Cr4Al (I4/m) | DFT-PBEsol | density of states within about 0.2 eV of the Fermi energy 0.636 states/eV per atom | shear modulus (VRH average) 127.3 GPa | E_VRH 323.7 GPa | stiffness matrix element C11 408.7 GPa | stiffness matrix element C12 143.2 GPa | stiffness matrix element C13 149.4 GPa
Cd₃ZnSeTe₃ (P3m1, No. 156) | DFT-PBEsol | calculated band gap E_g 0.37 eV
Cd₅Hg₂Se₂Te₅ (R3m, No. 160) | DFT (r2SCAN) | volume per atom 33.5 A^3/atom
VPt4S6Se4 (P3m1) | DFT (LDA) (remark: doubtful: it includes the strain energy of another functional's geometry) | ΔE_f -0.58 eV atom⁻¹
Hf₃ZrC₂ (Pm, No. 6) | SevenNet-l3i5 (machine-learned potential) | ΔE_f -0.73 eV atom⁻¹
Fe₄Ir₂GaGe (P4̄m2, No. 115) | WC | magnetization M 1.23 μB/atom
MnAgCuAl (F4̄3m, No. 216) | hybrid DFT (HSE06) | calculated band gap E_g 0.00 eV
MgBe₃Se₄ (P4̄3m, No. 215) | DFT-PBEsol | ΔE_f -0.83 eV atom⁻¹
Ti₅Ni₃ (P4/mmm, No. 123), +2.4% equibiaxial strain in (001) | DFT (r2SCAN) | relative change in the (001) interplanar spacing -3.640 %
PtPd₃ (Cmmm, No. 65) | hybrid DFT (HSE06) | ΔE_f -0.03 eV atom⁻¹
SrPdAl₃ (I4mm, No. 107) | r2SCAN+rVV10+SOC | ΔE_f -0.55 eV atom⁻¹
Hf₂ZrGeO₈ (I4̄2m, No. 121) | HSE06@PBE | calculated band gap E_g 6.35 eV
CuAlSe2 (R3m) | DFT (r2SCAN) | density 4.727 g/cm³ | nearest-neighbor distance averaged over all atoms 2.363 angstrom; vs experimental value: CuAlSe2 (chalcopyrite, I-42d): density 4.7 g/cm³
MgSnPAs (I2₁2₁2₁, No. 24) | hybrid DFT (HSE06) | electron band mass 0.12 mₑ
In₂Te₂S₃ (C2/m, No. 12) | HSE06+D3 | electron band mass 0.18 mₑ
Ta₂MoS₄Se₂ (P6̄m2, No. 187), -1.5% equibiaxial strain in (0001) | TM | calculated band gap E_g 0.00 eV